First-principles data

Q: What does HSE06 give for tetragonal Pr$_{2}$MoO$_{6}$ (I4$_{1}$/acd, No. 142) (remark: 4f levels left out)?
A: The theoretical VBM–CBM gap is 3.9 eV.

Q: What does HSE06 give for PbBeCrF6 (P1)?
A: The theoretical VBM–CBM gap is 3.9 eV.